DFT results

Compound & Symmetry & Theory & States at the Fermi level [per eV per atom] \\
\hline
ZrPt$_{4}$Zn$_{3}$ & No. 51 & r²SCAN & 0.22 \\
PdCu$_{5}$Ga$_{2}$ & No. 55 & r²SCAN & 0.32 \\
Y$_{6}$GeTe$_{3}$S$_{2}$ & No. 12 & r2SCAN+rVV10 & 0.38 \\
ScRh$_{2}$IrB & No. 123 & r²SCAN & 0.59 \\
Ta$_{5}$NbW$_{4}$ & No. 123 & r²SCAN & 0.88 \\
CaNi$_{3}$Si$_{2}$ & No. 12 & r²SCAN & 0.59 \\
Ir$_{11}$Zn$_{6}$B$_{5}$ & No. 25 & r²SCAN & 0.25 \\
ScMg$_{2}$Au$_{2}$Zn$_{2}$ & No. 166 & r²SCAN & 0.40 \\
SrNi$_{12}$B$_{6}$ & No. 166 & r²SCAN & 0.47 \\
Zr$_{3}$Ni$_{20}$B$_{6}$ & No. 225 & r²SCAN & 0.65 \\
rock salt AmS & - & r²SCAN & 0.33 \\
La$_{2}$SbSe$_{5}$ & No. 55 & r2SCAN+rVV10 & 0.27 \\
NiZnSi & No. 62 & r²SCAN & 0.28 \\
ThPdAl & No. 189 & r²SCAN & 0.45 \\
Sr$_{2}$CuN & No. 63 & r²SCAN & 0.11 \\
Pd$_{8}$Ga$_{2}$Sb & No. 12 & r²SCAN & 0.38 \\
CaPtBi & No. 216 & r2SCAN+rVV10 & 0.63 \\
CaYMg2 & Fm-3m & r²SCAN & 0.77 \\
Lu$_{3}$Cu$_{4}$Si$_{4}$ & No. 71 & r²SCAN & 0.20 \\
La$_{4}$NiZn$_{3}$ & No. 123 & r²SCAN & 0.86 \\
Ca$_{2}$PdGa$_{7}$ & No. 115 & r²SCAN & 0.29 \\
V$_{6}$NiSi & No. 200 & r²SCAN & 1.12 \\
Sc6PSe3S2 & C2/m & r²SCAN & 0.44 \\
SmTe$_{2}$ & No. 129 & r2SCAN+rVV10 & 0.18 \\